orthorhombic Ta$_{5}$B$_{6}$ in #65 by r²SCAN => percentage change in lattice constant a for a volume change of 1% 0.32, Δb/b (%) per 1% ΔV/V 0.33, percent expansion of the c axis for 1% volume expansion 0.35
hexagonal Ru$_{3}$Ta in #187 by r²SCAN => percentage change in lattice constant a for a volume change of 1% 0.35, percent expansion of the c axis for 1% volume expansion 0.31
orthorhombic Pd$_{2}$CsF$_{5}$ in #74 by r²SCAN => percentage change in lattice constant a for a volume change of 1% 0.63, Δb/b (%) per 1% ΔV/V 0.06, percent expansion of the c axis for 1% volume expansion 0.31
CeB2C in R-3m by r²SCAN => percentage change in lattice constant a for a volume change of 1% 0.28, percent expansion of the c axis for 1% volume expansion 0.44
tetragonal V$_{2}$MgO$_{4}$ in #88 by r²SCAN+U => percentage change in lattice constant a for a volume change of 1% 0.34, percent expansion of the c axis for 1% volume expansion 0.32
ScTaO4 in Pnc2 by r²SCAN => percentage change in lattice constant a for a volume change of 1% 0.36, Δb/b (%) per 1% ΔV/V 0.21, percent expansion of the c axis for 1% volume expansion 0.43
rhombohedral Bi by r²SCAN+rVV10 => percentage change in lattice constant a for a volume change of 1% 0.13, percent expansion of the c axis for 1% volume expansion 0.74
scheelite-type VLuO$_{4}$ in #88 by r²SCAN => percentage change in lattice constant a for a volume change of 1% 0.28, percent expansion of the c axis for 1% volume expansion 0.44